First-principles data

AM05 gives Mg4Ag3Al (space group No. 123) an electronic density of states near the Fermi level (within about 0.4 eV) of 0.296 states/eV per atom.
r2SCAN meta-GGA predicts that a neutral vacancy on the lutetium sublattice in LuB2C (space group No. 55) (cell size N_atoms = 32) has an average outward displacement of the defect's nearest neighbors of 0.029 Å and a maximum displacement of a host atom from its unrelaxed position of 0.127 Å.
HISS gives Fr4RbBr5 (001) (space group No. 71) (d_slab = 12.8 Å) a calculated minimum direct band gap of 4.919 eV.
r2SCAN meta-GGA predicts that Fe5Si (space group No. 123) has an electronic density of states near the Fermi level (within about 0.4 eV) of 0.725 states/eV per atom, a spin polarization near the Fermi level of -44.82 % and a highest spin magnetic moment among all atomic sites of 2.639 Bohr magnetons.
HSE06 hybrid DFT predicts that the (11-20) surface of GaAl3As3Sb (space group P3m1) (10.2 Å film) has a nearest-neighbor distance averaged over all atoms of 2.462 Å, a slab thickness d between the centres of the outermost atoms of 9.221 Å and a minimum nearest-neighbour distance of 2.397 Å.
DFT (PBEsol) gives Pd3Tl2S2 (space group R-3m) a B_0 of 70 GPa.
DFT-LDA gives chromium-site calcium (12-fold site) in Cr23C6 (space group No. 225) (1/23 substitution) an electronic density of states near the Fermi level (within about 0.4 eV) of 0.861 states/eV per atom.
r2SCAN+SOC gives Ga3AlN3As (space group No. 6) an electronic density of states near the Fermi level (within about 0.4 eV) of 0.040 states/eV per atom.
DFT (PBEsol) predicts that a neutral vacancy on the niobium sublattice (site 1 of 2) in niobium gallium carbide (Nb2GaC) (space group No. 160) (28-atom supercell, elemental reference states) has a ΔE_f of 3.92 eV.
GAM gives CsHgTlCl6 (11-20) (space group No. 149) (d_slab = 13.7 Å) (remark: doubtful: it includes the strain energy of another functional's geometry) an E_surf of 0.06 J m-2.
HSE12+SOC predicts that the (110) surface of BaSiF6 (space group Fm-3m) (12.1 Å film) has a calculated minimum direct band gap of 7.619 eV.
PET-OMat-S (machine-learned potential) predicts that IrNiCuAl (space group No. 216) has a lowest zone-center optical phonon frequency (negative if imaginary) of 159.9 cm-1.
r2SCAN meta-GGA gives nickel-site copper (site 2 of 4) in PdNi7 (space group No. 123) (14.3% Cu doping) an electronic density of states near the Fermi level (within about 0.4 eV) of 1.137 states/eV per atom, a spin polarization near the Fermi level of -71.51 %, a net spin magnetization integrated over the cell of 4.621 Bohr magnetons and a highest spin magnetic moment among all atomic sites of 0.862 Bohr magnetons.
MS0 gives gold-site platinum in TiCo4Au (space group No. 216) (1/4 substitution) (remark: doubtful: it includes the strain energy of another functional's geometry) a substitution energy of -0.56 eV.
rVV10 gives C49 hafnium digermanide (110) (d_slab = 14.7 Å) (remark: doubtful: it includes the strain energy of another functional's geometry) an E_surf of 1.56 J m-2.
HSE06 hybrid DFT predicts that tantalum-site molybdenum (site 3 of 3) in Ta3WO6 (space group No. 146) (1/12 substitution) (remark: doubtful: the cells may differ in a second way, such as a distortion that only some of them made, so their differences needn't come from the stated change) has an electronic density of states near the Fermi level (within about 0.4 eV) of 0.171 states/eV per atom.
HSE06 hybrid DFT gives the (010) surface of Ga2Al2AsSb3 (space group Cm) (8.5 Å film) an E_surf of 0.58 J m-2.
HSE06 hybrid DFT predicts that CaC6 (space group No. 194) has an electronic density of states near the Fermi level (within about 0.4 eV) of 0.181 states/eV per atom.
HSE06 hybrid DFT predicts that a (0001) film of Mn3Fe (about 12 Å thick ({0001} on the underlying hexagonal axes), with Ni for the outermost Fe) has an electronic density of states near the Fermi level (within about 0.2 eV) of 0.749 states/eV per atom.
HSE06 hybrid DFT predicts that the (100) surface of CrB-type LaGa (space group Cmcm) (6.7 Å film) has a calculated E_g of 0.00 eV.
HISS+SOC predicts that In2PBi (110) (space group No. 122) (d_slab = 6.7 Å) has an E_vac − E_CBM of 4.22 eV.
optPBE-vdW gives stannite Cu2ZnSiTe4 (space group I-42m) a calculated largest spacing between adjacent energy levels near the Fermi level of 0.265 eV and a calculated HOMO-LUMO energy gap ΔE_HL of 0.265 eV. In the lab, it shows a band gap of 1.47 eV (stannite, 300 K, direct).
r2SCAN meta-GGA predicts that cadmium-site indium (site 7 of 8) in Cd8SSe7 (space group No. 156) (1/24 substitution) has a lattice constant a of 4.329 Å, a lattice parameter c of 28.25 Å, an average nearest-neighbor distance at the 4-coordinate dopant site of 2.625 Å and a ΔV_atom/V_atom of 0.857 %.
optB86b-vdW predicts that TaPdZn2 (110) (space group No. 123) (d_slab = 6.1 Å) (remark: doubtful: the k-mesh, or the interpolation on it, may be too coarse) has a work function of 4.61 eV.